Calculated properties

PtS2Cl2 (space group C2/m)
functional: PET-MAD-S 1.6+D3(BJ) (machine-learned potential)
shear modulus (Hill average): 21.28 GPa
Young's modulus (Hill average): 52.96 GPa
Poisson's ratio (Hill average): 0.244

ZrCo2P2 (space group P-3m1, no. 164), at 1.5 GPa
functional: HSE06 hybrid DFT
theoretical band gap: 0.00 eV

BaSr2Ca3As6 (space group R32)
functional: GGA-PBEsol
transverse speed of sound in a polycrystal: 2.502 km/s
elastic Debye temperature: 270.2 K

Y2S2Te (space group Immm, no. 71)
functional: PET-OMAD-S (machine-learned potential)
mean lattice thermal conductivity at 300 K: 2.926 W/(m K)
mean lattice thermal conductivity at 300 K with a single isotope of each element: 2.943 W/(m K)